{"formula": "Au3In4Sn", "sg": "P4mm, #99", "xc": "PBEsol", "volume [Å³ per atom]": 21.7}